First-principles data

Q: What does rVV10 give for an atomically thin sheet of Cu2ZrS3 (P21/m, #11) (3-layer-thick film)?
A: The IP is 5.48 eV.

Task: estimate the HISS result for the (001) surface of V2TiO5 (Cmcm) (4.9 Å film) (remark: doubtful: the result may have an error that comes from the set-up or the analysis).
Answer: maximum local spin moment 1.491 μ_B